First-principles data

[GGA-PBEsol] niobium cobalt silicide NbCoSi (P6̄2m), +2.25% shear strain between [0001] and [1-100]: DOS within ~0.2 eV of EF = 0.850 states/eV per atom, energy relative to the unstrained structure = 3.153 meV/atom, τ = 3.440 GPa